Computed values

Calculations on monoclinic MgCd₂ZnS₂O₂ (Pm) with DFT-r2SCAN yield a harmonic average of the effective mass of holes over crystal directions of 0.562 m_0, a maximum phonon frequency at Γ (simulation cell) of 563.5 cm-1 and a ΔH_mix relative to MgCd₂ZnO₄ (Pm) and MgCd₂ZnS₄ (Pm) of 2.765 meV per atom.